CsNaSi2O5 (Pna21) | r²SCAN | energy separation ΔE to the next valence band: 0.00 eV
Tl₂ZrF₆ (#136) | r²SCAN | energy separation ΔE to the next valence band: 0.28 eV
SrAu₂GeSe₄ (#23) | r²SCAN+rVV10 | energy separation ΔE to the next valence band: 0.98 eV
Bi₄Po₂O₉Br₂ (#99) | r²SCAN+rVV10 | energy separation ΔE to the next valence band: 0.04 eV